{"compound": "Cu₂GeSe₂Te", "space_group": "Imm2, orthorhombic", "system": "(100) surface, 8.1 Å slab", "method": "hybrid DFT (HSE06)", "remark": "doubtful: this k-mesh is coarse for a metal", "electron affinity (EA) [eV]": 4.78}
{"compound": "Ta2Ni3", "space_group": "P4/nmm", "system": "(100) surface, 7.8 Å film", "method": "DFT-PBEsol", "surface energy γ [J/m^2]": 3.19}
{"compound": "cesium copper fluoride (CsCuF₃)", "space_group": "P4/mbm, tetragonal", "system": "(100) surface, 6.4 Å slab", "method": "hybrid DFT (HSE06)", "remark": "doubtful: this k-mesh is coarse for a metal", "electron affinity (EA) [eV]": 4.00}
{"compound": "ordered CuIn₀.₅Al₀.₅Se₂", "space_group": "I4̄2m, tetragonal", "system": "(100) surface, 5.7 Å slab", "method": "PET-OMat-S (machine-learned potential)", "surface energy γ [J/m^2]": 0.55}
{"compound": "Mn-Rh-Cu-Ga compound MnRh₄CuGa₂", "space_group": "P4/mmm, tetragonal", "system": "neutral Ga-on-Mn antisite defect (GaMn), supercell of 32 atoms", "method": "DFT (r2SCAN)", "remark": "not the ground state", "mean outward NN displacement Δr around the defect [Å]": -0.039, "maximum atomic displacement in the host lattice [Å]": 0.039}
{"compound": "orthorhombic WP₂", "system": "Ca incorporated on the W sublattice (CaW), 1-in-12 replacement", "method": "DFT (r2SCAN)", "density of electronic states g(E) within roughly 0.4 eV on either side of the Fermi level [states/eV per atom]": 0.225}
{"compound": "hafnium tantalum nitride (HfTaN)", "space_group": "P4/nmm, tetragonal", "system": "(100) surface, 6.5 Å slab", "method": "DFT-PBEsol", "density of electronic states g(E) within roughly 0.2 eV on either side of the Fermi level [states/eV per atom]": 0.658}
{"compound": "V-Sn compound V₂Sn", "space_group": "I4/mmm, tetragonal", "system": "(100) surface, 8.1 Å slab", "method": "hybrid DFT (HSE06)", "calculated band-gap energy [eV]": 0.00}
{"compound": "Ca2PbBr6", "system": "neutral Pb-on-Ca antisite in a sheet, 27-atom cell", "method": "DFT-PBEsol", "electron affinity (EA) [eV]": 3.52}
{"compound": "Ni2In3", "space_group": "P-3m1", "method": "rev-vdW-DF2", "density of electronic states g(E) within roughly 0.4 eV on either side of the Fermi level [states/eV per atom]": 0.349}
{"compound": "Pd4AuCu", "space_group": "P4/mmm", "system": "(110) surface, 11.7 Å film", "method": "hybrid DFT (HSE06)", "electron work function [eV]": 5.11}
{"compound": "V-Pd compound VPd₇", "space_group": "I4/mmm, tetragonal", "method": "hybrid DFT (HSE06)", "remark": "doubtful: it includes the strain energy of another functional's geometry", "ΔHf [eV atom⁻¹]": -0.23}
{"compound": "Ag-Al compound Ag₈Al", "space_group": "I4/mmm, tetragonal", "system": "(001) surface, 8.1 Å slab", "method": "hybrid DFT (HSE06)", "calculated band-gap energy [eV]": 0.00}
{"compound": "francium silver fluoride (FrAgF₅)", "space_group": "C2/m, monoclinic", "system": "(100) surface, 8.9 Å slab", "method": "DFT (r2SCAN)", "average distance from each atom to its closest neighbor [Å]": 2.128, "film thickness (nucleus to nucleus) [Å]": 7.066, "smallest interatomic separation [Å]": 1.907}
{"compound": "Ir-Ga compound Ir₂Ga₉", "space_group": "Pc, monoclinic", "method": "HSE03", "density of electronic states g(E) within roughly 0.4 eV on either side of the Fermi level [states/eV per atom]": 0.185}
{"compound": "AsP", "space_group": "P2₁/m, monoclinic", "system": "isolated sheet, 1 ML", "method": "r2SCAN+D3(BJ)", "average distance from each atom to its closest neighbor [Å]": 2.319, "thickness t measured between outermost atomic centres [Å]": 1.436, "lattice constant a [Å]": 3.405, "lattice parameter b [Å]": 5.918}
{"compound": "Sn2Se3Te", "space_group": "Pm", "method": "rev-vdW-DF2", "density of electronic states g(E) within roughly 0.2 eV on either side of the Fermi level [states/eV per atom]": 0.127}
{"compound": "Mg5Ni3O8", "space_group": "R-3m", "method": "vdW-DF-C09", "largest atomic spin magnetic moment [μ_B]": 1.528}
{"compound": "Hf-Pd compound HfPd₃", "space_group": "R3̄m, rhombohedral", "method": "r2SCAN+D3(BJ)", "density of electronic states g(E) within roughly 0.4 eV on either side of the Fermi level [states/eV per atom]": 0.196}
{"compound": "Y-Ir-Ni-Al compound Y₂IrNiAl", "space_group": "Imm2, orthorhombic", "system": "(100) surface, 4.1 Å slab", "method": "DFT (r2SCAN)", "average distance from each atom to its closest neighbor [Å]": 2.508, "film thickness (nucleus to nucleus) [Å]": 2.707, "smallest interatomic separation [Å]": 2.303}
{"compound": "RhTeBr", "space_group": "P3m1, trigonal", "system": "isolated sheet, 2-layer slab", "method": "MGGAC", "remark": "doubtful", "ionization potential (IP) [eV]": 5.37}
{"compound": "V₂Pt₃Se₅Te₅", "space_group": "P1, triclinic", "system": "neutral Pt vacancy (Vac_Pt) (site 1 of 3), supercell of 30 atoms", "method": "r2SCAN+D3(BJ)", "mean outward NN displacement Δr around the defect [Å]": -0.054, "maximum atomic displacement in the host lattice [Å]": 0.423}
{"compound": "ilmenite-type MgGeO₃", "space_group": "R3̄, rhombohedral", "system": "Au incorporated on the Mg sublattice (AuMg), 1-in-8 replacement", "method": "DFT-PBEsol", "total magnetic moment per cell [μ_B]": 1, "largest atomic spin magnetic moment [μ_B]": 0.472}
{"compound": "barium silver oxide (Ba₂AgO₃)", "space_group": "Immm, orthorhombic", "method": "DFT (r2SCAN)", "lattice constant a [Å]": 3.748, "lattice parameter b [Å]": 4.305, "lattice constant c [Å]": 13.52}
{"compound": "W2Se3Te", "space_group": "P-6m2", "system": "neutral W-on-Te antisite, 48-atom cell, from the pure elements", "method": "rVV10", "defect formation energy [eV]": 4.00}
{"compound": "vanadium oxide (VO)", "system": "slab cut parallel to the (112̄0) plane, ca. 9 Å thick, outermost oxygen exchanged for selenium", "method": "DFT-PBEsol", "electron work function [eV]": 4.17}
{"compound": "Hf-Cr-In compound Hf₂CrIn", "space_group": "P4/mmm, tetragonal", "system": "(110) surface, 6.9 Å slab", "method": "TASK", "density of electronic states g(E) within roughly 0.2 eV on either side of the Fermi level [states/eV per atom]": 0.553, "spin polarisation in the vicinity of the Fermi level [%]": -30.40, "largest atomic spin magnetic moment [μ_B]": 3.622}
{"compound": "SrCuNiF6", "space_group": "C2", "method": "LDA+U", "largest atomic spin magnetic moment [μ_B]": 1.761}
{"compound": "spinel ZnGa₂O₄", "system": "Au incorporated on the Ga sublattice (AuGa), 12.5% Au-doped", "method": "DFT (r2SCAN)", "lattice constant a [Å]": 8.428, "average nearest-neighbor distance at the 6-coordinate dopant site [Å]": 2.178, "change in cell volume per atom [%]": 2.859}
{"compound": "Mg4Rh2PtAu", "space_group": "R-3m", "system": "(10-10) surface, 6.4 Å film", "method": "DFT-PBEsol", "surface energy γ [J/m^2]": 1.75}
{"compound": "Cd₂Zn₃HgS₃Se₃", "space_group": "Cm, monoclinic", "method": "DFT (r2SCAN)", "absorption edge at α = 10 μm⁻¹ [eV]": 2.682, "optical reflectance for 589 nm light [%]": 22.25, "refractive index n (λ = 589 nm)": 2.749, "optical extinction coefficient at a wavelength of 589 nm": 0.296, "refractive index n (λ = 193 nm)": 2.237, "optical extinction coefficient at a wavelength of 193 nm": 2.043}
{"compound": "cobalt titanium sulfide (CoTi₂S₄)", "space_group": "C2/m, monoclinic", "method": "DFT-PBEsol", "smallest interatomic separation [Å]": 2.265}